{"formula": "LaThN2I", "sg": "I4mm, #107", "xc": "r2SCAN+rVV10", "net moment [μB/atom]": 0.00}
{"formula": "1T-RhTe2", "sg": "P-3m1", "xc": "r2SCAN+rVV10", "net moment [μB/atom]": 0.00}
{"formula": "HgF2·2H2O", "sg": "C2/m, #12", "xc": "optB86b-vdW", "net moment [μB/atom]": 0.00}
{"formula": "Na4CuAgSb2", "sg": "Amm2, #38", "xc": "r2SCAN+rVV10", "net moment [μB/atom]": 0.00}
{"formula": "MgGeO3", "sg": "Pna21", "xc": "DFT-r2SCAN", "net moment [μB/atom]": 0.00}
{"formula": "AcGe3", "sg": "P63/mmc, #194", "xc": "DFT-r2SCAN", "net moment [μB/atom]": 0.00}
{"formula": "LaSbO2Se", "sg": "I4mm, #107", "xc": "DFT-r2SCAN", "net moment [μB/atom]": 0.00}
{"formula": "BaInSn4", "sg": "P6/mmm", "xc": "DFT-r2SCAN", "net moment [μB/atom]": 0.00}
{"formula": "Ca2Cu12Al5", "sg": "R-3m", "xc": "DFT-r2SCAN", "net moment [μB/atom]": 0.00}
{"formula": "Sr4Cd3Se7", "sg": "R3, #146", "xc": "r2SCAN+rVV10", "net moment [μB/atom]": 0.00}
{"formula": "Zr2Te5S", "sg": "Pm, #6", "xc": "r2SCAN+D4", "net moment [μB/atom]": 0.00}
{"formula": "DyRhBi", "sg": "F-43m, #216", "xc": "DFT-r2SCAN", "remark": "4f moments left out", "net moment [μB/atom]": 0.00}
{"formula": "NaNi2As2", "sg": "R-3, #148", "xc": "r2SCAN+rVV10", "net moment [μB/atom]": 0.00}
{"formula": "Cs3Sn2Br9", "sg": "P-3m1, #164", "xc": "r2SCAN+rVV10", "net moment [μB/atom]": 0.00}
{"formula": "NaSH·H2O", "sg": "Cc", "xc": "DFT-r2SCAN", "net moment [μB/atom]": 0.00}
{"formula": "WRu3B8", "sg": "Pmm2, #25", "xc": "DFT-r2SCAN", "net moment [μB/atom]": 0.00}
{"formula": "CuBe2AlTe4", "sg": "I-4", "xc": "r2SCAN+rVV10", "net moment [μB/atom]": 0.00}
{"formula": "ThIrSi", "sg": "P63/mmc", "xc": "DFT-r2SCAN", "net moment [μB/atom]": 0.00}
{"formula": "Rb5K7Se6", "sg": "Amm2", "xc": "r2SCAN+rVV10", "net moment [μB/atom]": 0.00}
{"formula": "ZnGa2TiN4", "sg": "Pmn21", "xc": "DFT-r2SCAN", "net moment [μB/atom]": 0.00}
{"formula": "CsNi2CoO6", "sg": "P-31m, #162", "xc": "r2SCAN+U", "net moment [μB/atom]": 0.00}
{"formula": "Na2PtTe2", "sg": "Immm", "xc": "r2SCAN+rVV10", "net moment [μB/atom]": 0.00}
{"formula": "ReSeS", "sg": "F-43m", "xc": "r2SCAN+rVV10", "net moment [μB/atom]": 0.00}
{"formula": "rock-salt CuCl", "xc": "DFT-r2SCAN", "net moment [μB/atom]": 0.00}